Computed values

compound, space group, case, method, result
2H-AlN, -, point defect Fe_Al, DD-RSH-CAM, nearest-neighbor Fe-N distance (charge state +1) 1.93 Å; off-center displacement of Fe (charge state +1) 0.06 Å; nearest-neighbor Fe-N distance (charge state 0) 1.96 Å; off-center displacement of Fe (charge state 0) 0.01 Å; nearest-neighbor Fe-N distance (charge state -1) 2.04 Å; off-center displacement of Fe (charge state -1) 0.02 Å
ScAl7N8, No. 8, "point defect Fe_Al, ordered-alloy cell, site 2a, N coordination number 4, mean interatomic distance to these N atoms 1.91 Å", DD-RSH-CAM, nearest-neighbor Fe-N distance (charge state +2) 1.89 Å; off-center displacement of Fe (charge state +2) 0.10 Å; nearest-neighbor Fe-N distance (charge state +1) 1.92 Å; off-center displacement of Fe (charge state +1) 0.07 Å; nearest-neighbor Fe-N distance (charge state 0) 1.94 Å; off-center displacement of Fe (charge state 0) 0.00 Å
InAl7N8, No. 8, "point defect Fe_Al, ordered-alloy cell, site 2a, N coordination number 4, mean interatomic distance to these N atoms 1.91 Å", hybrid DFT (HSE06), nearest-neighbor Fe-N distance (charge state +1) 1.89 Å; off-center displacement of Fe (charge state +1) 0.01 Å; nearest-neighbor Fe-N distance (charge state 0) 1.95 Å; off-center displacement of Fe (charge state 0) 0.01 Å; nearest-neighbor Fe-N distance (charge state -1) 2.04 Å; off-center displacement of Fe (charge state -1) 0.02 Å
alpha-Si3N4, No. 159, point defect Fe_i, hybrid DFT (HSE06), nearest-neighbor Fe-N distance (charge state +2) 2.24 Å; nearest-neighbor Fe-N distance (charge state +1) 2.31 Å; nearest-neighbor Fe-N distance (charge state -1) 2.33 Å; nearest-neighbor Fe-N distance (charge state -3) 2.15 Å; nearest-neighbor Fe-Si distance (charge state -4) 2.10 Å
wurtzite GaN, P63mc, interstitial Fe, DFT (r2SCAN), nearest-neighbor Fe-N distance (charge state +3) 1.94 Å; nearest-neighbor Fe-N distance (charge state +2) 1.92 Å; nearest-neighbor Fe-N distance (charge state +1) 2.07 Å; nearest-neighbor Fe-N distance (charge state 0) 1.97 Å